Computed values

| formula | space group | theory | magnetic anisotropy ΔE [meV per magnetic atom] |
|---|---|---|---|
| tetragonal ZrFeCoGe2 | I-4m2, No. 119 | r2SCAN + spin-orbit coupling | -0.34 |